Simulation summary

Within r²SCAN, MoNi9Ga2 in P4/mmm is found to have a bare Drude plasma energy of 2.29 eV, a minimum Drude plasma frequency over polarization directions of 1.74 eV, a lowest plasmon excitation energy of 16.41 eV, a localised surface plasmon Q factor (−ε1/ε2) for 633 nm light of 0.27, a total solar absorptance of an opaque surface of 33 % and a visible light transmittance of a 10 nm film of 15 %.

Sc5HfGa6 in Immm was studied in r²SCAN, where its bare Drude plasma energy equals 3.64 eV, its minimum Drude plasma frequency over polarization directions equals 3.46 eV, its lowest plasmon excitation energy equals 14.63 eV, its localised surface plasmon Q factor (−ε1/ε2) for 633 nm light equals 0.09, its total solar absorptance of an opaque surface equals 41 % and its visible light transmittance of a 10 nm film equals 19 %.

Within r²SCAN, Cu5Au2Al2 in C2/m is found to have a bare Drude plasma energy of 6.34 eV, a minimum Drude plasma frequency over polarization directions of 5.36 eV, a lowest plasmon excitation energy of 14.34 eV, a localised surface plasmon Q factor (−ε1/ε2) for 633 nm light of 1.0, a total solar absorptance of an opaque surface of 26 % and a visible light transmittance of a 10 nm film of 34 %.

Within r²SCAN, LaScZn4 in P6/mmm is found to have a bare Drude plasma energy of 3.64 eV, a minimum Drude plasma frequency over polarization directions of 3.14 eV, a lowest plasmon excitation energy of 12.95 eV, a localised surface plasmon Q factor (−ε1/ε2) for 633 nm light of 0.30, a total solar absorptance of an opaque surface of 43 % and a visible light transmittance of a 10 nm film of 31 %.

HfTiMoRh in P4mm was studied in r²SCAN, where its bare Drude plasma energy equals 4.57 eV, its minimum Drude plasma frequency over polarization directions equals 4.20 eV, its lowest plasmon excitation energy equals 12.71 eV, its total solar absorptance of an opaque surface equals 38 %, its visible light transmittance of a 10 nm film equals 19 % and its bandwidth of hyperbolic dispersion equals 0.00 eV.

TaFeRh2 in P4/mmm was studied in r²SCAN, where its bare Drude plasma energy equals 4.82 eV, its minimum Drude plasma frequency over polarization directions equals 4.61 eV, its lowest plasmon excitation energy equals 10.49 eV, its total solar absorptance of an opaque surface equals 42 %, its visible light transmittance of a 10 nm film equals 10 % and its bandwidth of hyperbolic dispersion equals 0.00 eV.

Sr2MgZn3Si4 in P-4m2 was studied in r²SCAN, where its bare Drude plasma energy equals 4.62 eV, its minimum Drude plasma frequency over polarization directions equals 1.54 eV, its lowest plasmon excitation energy equals 13.57 eV, its total solar absorptance of an opaque surface equals 48 %, its visible light transmittance of a 10 nm film equals 25 % and its bandwidth of hyperbolic dispersion equals 0.43 eV.

Within r²SCAN, Sr2Au4ZnGe3 in P-4m2 is found to have a bare Drude plasma energy of 4.86 eV, a minimum Drude plasma frequency over polarization directions of 4.23 eV, a lowest plasmon excitation energy of 12.63 eV, a total solar absorptance of an opaque surface of 39 %, a visible light transmittance of a 10 nm film of 25 % and a bandwidth of hyperbolic dispersion of 0.00 eV.